HSE06 gives Sn on Ga's site near the interface of amorphous HfO2 on amorphous InGa3Zn2O8 (1.2 Å into the amorphous InGa3Zn2O8 from interface 1) (remark: one site in one model; one charge is only metastable; includes a wider rearrangement of the stack; this method missed its lab check) an E(+1/0) − E_V, with E_V of amorphous InGa3Zn2O8 of 4.61 eV.